Calculated properties

NbTaC<sub>2</sub> (P-6m2), neutral Ta vacancy (V<sub>Ta</sub>), 36-atom cell by GGA-PBE => density of electronic states g(E) within roughly 0.4 eV on either side of the Fermi level 0.585 states/eV per atom
ZrPI, Te substitutional on I (Te<sub>I</sub>) in a sheet, 25% Te by r²SCAN => vertical distance between the top and bottom atoms 3.310 Å, average distance from the dopant site to its 3 nearest neighbors 2.987 Å, relative variation of the area per atom -2.590 %